r2SCAN+rVV10//rev-vdW-DF2 gives the reaction Si3H8* → SiH3SiH2SiH2* + H* on Si-terminated PtSi(011) (axes b < a < c) precovered with 4.4 PF3 per nm² (supercell area of 1.58 nm²) (remark: the same calculation in rev-vdW-DF2 missed its lab check on clean surfaces' barriers; the layer has a lower arrangement that the search missed; the search may have missed a lower arrangement of the layer; the saddle is mainly another motion than the bond's breaking) an energy barrier for the surface reaction from the adsorbed initial state of 0.37 eV and an apparent activation energy relative to the gas-phase reactant of -0.10 eV.
optB88-vdW//rev-vdW-DF2 predicts that the reaction AlH3(N(CH3)3)* → AlH3* + N(CH3)3* on Mo(110) precovered with 10.7 O per nm² (1.12 nm² cell) (remark: the same calculation in rev-vdW-DF2 missed its lab check on clean surfaces' barriers; the layer rearranges into a higher form than its reference, and a lower one may exist; an adsorbed state may be short-lived; it may split as it lands; the layer has a lower arrangement that the search missed; only an estimate, as no saddle converged; further bonds break past the saddle) has an energy barrier for the surface reaction from the adsorbed initial state of 1.17 eV.
optB88-vdW//rev-vdW-DF2 gives the reaction SiH3CH3* → SiH2CH3* + H* on Ni/Si-terminated NiSi(111) precovered with 1.9 Me-amd per nm² (1.54 nm² cell, Me-amd: N,N'-dimethylacetamidinate) (remark: the same calculation in rev-vdW-DF2 missed its lab check on clean surfaces' barriers; the search may have missed a lower arrangement of the layer) an energy barrier for the surface reaction from the adsorbed initial state of 0.48 eV and an apparent activation energy relative to the gas-phase reactant of -0.02 eV.
rev-vdW-DF2 predicts that SiCH3(ads) → CH3(ads) + Si(ads) on CoSi2(110) (Co/Si termination) (remark: this method missed its lab check) has an energy barrier for the surface reaction from the adsorbed initial state of 1.53 eV.
RPBE//rev-vdW-DF2 predicts that SiH2Cl2* dissociation into SiHCl2* and H* on Si-terminated NiSi2(111) with 8.7 preadsorbed Cl atoms per nm² (supercell area of 1.15 nm²) (remark: the surface itself rearranges; the reactant is unbound in this method, so this means little) has an energy barrier for the surface reaction from the adsorbed initial state of 2.85 eV.
optB88-vdW//rev-vdW-DF2 predicts that the reaction COOH* → CO2* + H* on Hf/N-terminated HfN(100) (remark: the same calculation in rev-vdW-DF2 missed its lab check) has an energy barrier for the surface reaction from the adsorbed initial state of 1.04 eV.
optB88-vdW//rev-vdW-DF2 predicts that the reaction Al(C2H5)3* → Al(C2H5)2* + C2H5* on Al/Ni-terminated NiAl(110) precovered with 2.4 dmap per nm² (1.64 nm² cell, dmap: 1-dimethylamino-2-propoxide) (remark: the same calculation in rev-vdW-DF2 missed its lab check on clean surfaces' barriers; it may split as it lands; the layer has a lower arrangement that the search missed; the saddle has no imaginary mode on a rigid slab) has an energy barrier for the surface reaction from the adsorbed initial state of 0.71 eV.
RPBE//rev-vdW-DF2 gives the reaction ScCp2Cl* → ScCp2* + Cl* on Al/Sc-terminated Al3Sc(111) precovered with 6.9 Cl per nm² (2.03 nm² cell) (remark: an adsorbed state may be short-lived; the barrier may be too high, as the path starts above the reactants' lowest state) an energy barrier for the surface reaction from the adsorbed initial state of 1.95 eV.
rev-vdW-DF2 predicts that N2H4(ads) → 2 NH2(ads) on Ir(100) (remark: this method missed its lab check) has an energy barrier for the surface reaction from the adsorbed initial state of 0.26 eV and an apparent activation energy relative to the gas-phase reactant of -1.70 eV.
RPBE//rev-vdW-DF2 predicts that the reaction CF3C(O)2CC(CF3)O* → CC(CF3)O* + CF3C(O)O* on Rh(100) has an energy barrier for the surface reaction from the adsorbed initial state of 0.52 eV.
r2SCAN+rVV10//rev-vdW-DF2 gives the reaction H2* → 2 H* on Ni-terminated δ-Ni2Si(100) (axes b < a < c) precovered with 5.7 SiCl per nm² (1.05 nm² cell) (remark: the same calculation in rev-vdW-DF2 missed its lab check on clean surfaces' barriers) an energy barrier for the surface reaction from the adsorbed initial state of 0.14 eV, a reverse reaction barrier with respect to separately adsorbed products of 0.35 eV, an apparent activation energy relative to the gas-phase reactant of -0.28 eV and a transition-state destabilisation relative to the clean surface, both energies referenced to the gas (positive = less stable) of 0.03 eV.
RPBE//rev-vdW-DF2 gives PH3_ads → PH2_ads + H_ads on aluminum-terminated Ni2Al3(10-11) an energy barrier for the surface reaction from the adsorbed initial state of 0.36 eV and an apparent activation energy relative to the gas-phase reactant of 0.00 eV.
rev-vdW-DF2 predicts that the reaction Al(N(CH3)2)Cl* → Al(N(CH3)2)* + Cl* on Al/Cu-terminated θ-CuAl2(101) (remark: this method missed its lab check) has an energy barrier for the surface reaction from the adsorbed initial state of 0.77 eV.
RPBE//rev-vdW-DF2 predicts that ring opening of adsorbed cyclo[C(CH3)(NCH3)N(CH3)SiH] to SiHC(CH3)(NCH3)2* on Co(0001) (remark: the barrier may be far too high, as the path may not begin at the reactant's lowest pose; only an estimate, as no saddle converged) has an energy barrier for the surface reaction from the adsorbed initial state of 2.49 eV.
rev-vdW-DF2 predicts that Ru(CH3CH(CH2)CH3)Cl3* ⟶ Ru(CH3C(CH2)CH3)Cl3* + H* on the (110) surface of RuAl terminated by Al and Ru (remark: this method missed its lab check; close to its periodic image, so may depend on the cell's size) has an energy barrier for the surface reaction from the adsorbed initial state of 0.62 eV.
r2SCAN+rVV10//rev-vdW-DF2 predicts that the reaction Si3H8* → SiH3SiH2* + SiH3* on Si-terminated tetragonal MoSi2(112) precovered with 2.4 (CH3)3CN per nm² (supercell area of 1.65 nm²) (remark: the same calculation in rev-vdW-DF2 missed its lab check on clean surfaces' barriers; the barrier may be too high, as the path starts above the reactants' lowest state; the layer rearranges into a higher form than its reference, and a lower one may exist; only an estimate, as no saddle converged) has an energy barrier for the surface reaction from the adsorbed initial state of 1.46 eV, a reverse reaction barrier with respect to separately adsorbed products of 2.25 eV and an apparent activation energy relative to the gas-phase reactant of 1.07 eV.